Simulation summary

## BeTl$_2$SiTe$_4$ (100) (I$\bar{4}$2m, no. 121), 12.5 Å slab
MS0 results
conduction band minimum below the vacuum level: 4.90 eV

## MgZr$_3$Pt$_2$PdAl$_2$ (010) (Amm2, no. 38), 18.6 Å slab
DFT-PBEsol results
surface formation energy: 2.20 J/m2

## TiS (P63/mmc), (11-20) surface, 8.0 Å film
mBEEF results
electronic density of states near the Fermi level (within about 0.2 eV): 0.732 states/eV per atom

## LaPtAuGa$_2$ (110) (P4/nmm, no. 129), 6.6 Å slab
DFT (r2SCAN) results
surface formation energy: 1.20 J/m2

## MgNi$_4$As$_2$ (001) (P4$_2$/mnm, no. 136), 3.7 Å slab
hybrid DFT (HSE06) results
remark: doubtful: it includes the strain energy of another functional's geometry
surface formation energy: 1.42 J/m2

## RuIr$_2$NiAl$_4$ (P4mm, no. 99), neutral missing Ir atom (v$_{Ir}$) (8-fold site), supercell of 32 atoms
DFT (r2SCAN) results
electronic density of states near the Fermi level (within about 0.4 eV): 0.279 states/eV per atom

## B4 magnesium selenide
N12-SX results
calculated largest eigenvalue gap in the neighborhood of the Fermi level: 3.912 eV
calculated gap between the highest occupied and lowest unoccupied levels: 3.912 eV
measured: MgSe (zinc blende, F-43m): band gap = 4.05 eV (300 K)

## WMo$_3$S$_2$Te$_6$ (Imm2, no. 44), neutral missing Te atom (v$_{Te}$) (next to 3 Mo), supercell of 24 atoms
hybrid DFT (HSE06) results
calculated largest eigenvalue gap in the neighborhood of the Fermi level: 0.497 eV
calculated gap between the highest occupied and lowest unoccupied levels: 0.497 eV
net spin magnetic moment per cell: 2 μ_B
largest atomic spin magnetic moment: 0.925 μ_B

## Cr$_3$MnGa$_2$ (P4mm, no. 99), neutral antisite Ga on the Mn sublattice (Ga$_{Mn}$), supercell of 24 atoms
DFT (r2SCAN) results
remark: doubtful
electronic density of states near the Fermi level (within about 0.4 eV): 0.399 states/eV per atom
spin polarization near the Fermi level: 1.77 %
net spin magnetic moment per cell: 7.193 μ_B
largest atomic spin magnetic moment: 2.640 μ_B

## La6NSe3S2 (C2/m), neutral S interstitial, 36-atom cell
r2SCAN+SOC results
electronic density of states near the Fermi level (within about 0.4 eV): 0.394 states/eV per atom

## Ti$_3$RuZn$_2$, slab model of the (101) surface, approx. thickness: 9 Å, orientation: {310} (parent cubic basis), substitution: Zr for outermost Ti
hybrid DFT (HSE06) results
remark: doubtful
work function Φ: 3.55 eV

## Hf$_4$SiP (101) (P4/mcc, no. 124), 10.1 Å slab
hybrid DFT (HSE06) results
calculated VBM–CBM gap: 0.00 eV

## EuC2 (I4/mmm), (100) surface, 9.5 Å film
DFT (r2SCAN) results
electronic density of states near the Fermi level (within about 0.2 eV): 1.177 states/eV per atom
spin polarization near the Fermi level: 92.84 %
largest atomic spin magnetic moment: 6.756 μ_B

## C40 NbSi2 (P6222), (0001) surface, 6.6 Å film
DFT (LDA) results
work function Φ: 4.32 eV
measured: NbSi2 (P6222): work function = 4.34 eV

## Pu$_2$Ir$_3$Rh$_3$B$_4$ (P6/mmm, no. 191), neutral missing B atom (v$_{B}$) (next to 6 Ir), 24-atom cell, chemical potentials of the pure elements
hybrid DFT (HSE06) results
remark: doubtful: it includes the strain energy of another functional's geometry
ΔE$_f$: 0.85 eV

## CdIn2O4 (I41/amd), Sn substituting for Cd, 1 in 4
DFT (r2SCAN) results
a-axis length: 6.539 Å
unit-cell parameter c: 9.237 Å
average nearest-neighbor distance at the 4-coordinate dopant site: 2.231 Å
relative change in volume per atom: 1.419 %

## V$_4$Cr$_2$Mn$_3$ (10$\bar{1}$0) (P$\bar{3}$m1, no. 164), 13.9 Å slab
DFT-PBEsol results
surface formation energy: 3.62 J/m2

## AlGa$_3$Te$_2$SSe (Cm, no. 8)
PET-OMAD-S+D3(BJ) (machine-learned potential) results
bulk modulus B: 34 GPa

## titanium(IV) sulfide, Bi atom occupying a S lattice site (Bi$_{S}$) in a sheet, 1 of 24 replaced
DFT (LDA) results
remark: doubtful
work function Φ: 5.35 eV

## RuIr$_3$ (Pm$\bar{3}$m, no. 221), Fe atom occupying an Ir lattice site (Fe$_{Ir}$), 1 of 24 replaced
DFT-PBEsol results
electronic density of states near the Fermi level (within about 0.4 eV): 0.900 states/eV per atom
spin polarization near the Fermi level: 0.06 %
largest atomic spin magnetic moment: 2.084 μ_B

## BaYCu$_2$Ge$_2$ (P$\bar{3}$m1, no. 164), neutral missing Y atom (v$_{Y}$), supercell of 24 atoms
DFT-PBEsol results
electronic density of states near the Fermi level (within about 0.4 eV): 0.473 states/eV per atom

## LaPdGa (P31m, no. 157), In atom occupying a Ga lattice site (In$_{Ga}$), 1 of 9 replaced
r2SCAN+SOC results
remark: doubtful: it includes the strain energy of another functional's geometry
ΔE$_{sub}$: 0.06 eV

## Al$_4$PAs$_2$Sb (100) (I$\bar{4}$2m, no. 121), 11.5 Å slab
DFT (LDA) results
calculated minimum vertical band gap: 0.538 eV

## Cu$_2$Ni$_3$Ge$_2$ (R$\bar{3}$m, no. 166), neutral missing Cu atom (v$_{Cu}$), 28-atom cell, chemical potentials of the pure elements
hybrid DFT (HSE06) results
remark: doubtful: it includes the strain energy of another functional's geometry
ΔE$_f$: 0.89 eV

## La$_4$InTe$_3$ (I4/mmm, no. 139), neutral missing Te atom (v$_{Te}$) (site 1 of 2), supercell of 32 atoms
DFT (r2SCAN) results
electronic density of states near the Fermi level (within about 0.4 eV): 0.542 states/eV per atom

## Ga$_8$P$_3$As$_3$Sb$_2$ (Amm2, no. 38)
MS1 results
calculated largest eigenvalue gap in the neighborhood of the Fermi level: 0.542 eV
calculated gap between the highest occupied and lowest unoccupied levels: 0.542 eV

## Zn$_4$SnPbTe$_8$ (Amm2, no. 38)
PET-OMAD-S (machine-learned potential) results
isotropic aggregate V$_S$: 1.631 km/s
Debye temperature Θ$_D$ from the average sound velocity: 172.8 K

## Ir$_3$Co (11$\bar{2}$0) (P$\bar{6}$m2, no. 187), 4.0 Å slab
PBEsol+SOC results
remark: doubtful
surface formation energy: 3.14 J/m2

## Al$_2$C (P6$_3$/mmc, no. 194), Zn atom occupying an Al lattice site (Zn$_{Al}$), 1 of 36 replaced
DFT-PBEsol results
ΔE$_{sub}$: 1.20 eV

## MgCd$_2$Zn$_3$Se$_6$ (P3m1, no. 156), neutral missing Se atom (v$_{Se}$) (site 2 of 6), 36-atom cell, chemical potentials of the pure elements
DFT (r2SCAN) results
ΔE$_f$: 2.56 eV

## permingeatite (Cu$_3$SbSe$_4$), Ag atom occupying a Cu lattice site (Ag$_{Cu}$) (site 1 of 2), 1 of 12 replaced
r2SCAN+SOC results
ΔE$_{sub}$: 0.28 eV

## MnNiCu2 (I-4m2)
hybrid DFT (HSE06) results
remark: doubtful: it includes the strain energy of another functional's geometry
formation energy from the elements: -0.06 eV atom⁻¹